DFT results

VASP (PBE) run on Al3GaSb4 with a thickness of 1.45 µm and a doping concentration of 1 × 10¹⁵ cm⁻³ finished: reverse bias at breakdown = 31.1 V, log₁₀ of the tunnelling current density J_t at the breakdown voltage = -10.7 A/cm², electron ionisation threshold energy = 2.31 eV, v_drift of electrons at breakdown = 0.512 10⁷ cm/s
r²SCAN run on Ca3(CN2)S2 (space group P63/mmc, no. 194) finished: total magnetic moment per atom = 0.00 Bohr magnetons per atom
r2SCAN+rVV10 run on Zr3S4(001) surface (space group I4/mmm, no. 139) finished: surface energy σ = 0.85 J m-2
r2SCAN+U run on TlMnSbO6 (space group P312, no. 149) finished: formation energy = -1.52 eV atom⁻¹
BEEF-vdW against the same mixture run on Tc2Al2GeSi (space group Pc, no. 7), compare: mixture finished: BEEF-vdW decomposition energy ΔE_d (compound minus competing-phase mixture) = 27 meV/atom
r²SCAN run on RhAuZn2 (space group Pmmm) finished: formation energy = -0.38 eV atom⁻¹
r²SCAN run on MgAlB4 (space group P6/mmm, no. 191) finished: volume = 8.9 Å³ per atom
r²SCAN run on NaGdCu2P2 (space group P-3m1, no. 164) finished: volume = 18.1 Å³ per atom
r²SCAN run on HfMoGe (space group Pnma, no. 62) finished: volume = 17.1 Å³ per atom
r²SCAN run on PdPtIn (space group C2/m), (100) surface finished: vacuum work function = 4.43 eV
VASP (PBEsol with hybrid band edges) run on 4H-SiC crystal grown in hydrogen (10^−1 bar, 1400 °C, anion share 0.5) with Al incorporated at 10^18.3 cm⁻³ and then heat-treated at 1200 °C (remark: hydrogen from H2 or its compound with the anion, whichever gives it the lower chemical potential) finished: log10 of the free hole concentration p in cm⁻³ = 16.09, decimal logarithm of the compensation charge density in cm⁻³ = 14.65, dopant supersaturation = -0.365 eV
LDA run on WIr2 (space group Cm, no. 8) finished: volume = 14.2 Å³ per atom